Simulation summary

1. dipolar dissociation (DD) channel e + C3H6 → H⁻ + [CH3CHCH]⁺ + e (gas phase, rearranged cation), parent molecule: propene: ωB97M-V//ωB97X-D3(BJ) (remark: not checked against measurements) thermochemical threshold energy at 0 K 11.14 eV